Computed values

When As2Cd2Te (space group P222_1) is calculated with r²SCAN, the modulus of rigidity (G) is 17 GPa and the elastic modulus (E) is 45 GPa.
When the sodium copper phosphide Na2CuP (space group Cmcm) is calculated with r²SCAN, the modulus of rigidity (G) is 23 GPa and the elastic modulus (E) is 58 GPa.
We ran r2SCAN+rVV10 on MgHg2ZnGa6As6Se4 (space group Pm) and found that its modulus of rigidity (G) is 31 GPa and its elastic modulus (E) is 81 GPa.
We ran r2SCAN+rVV10 on KMo35P28Sb14 (space group P-6) and found that its modulus of rigidity (G) is 24 GPa and its elastic modulus (E) is 63 GPa.